{"compound": "Ga6PAs2Sb3", "space_group": "Pm", "method": "SCAN", "calculated band gap [eV]": 0.00}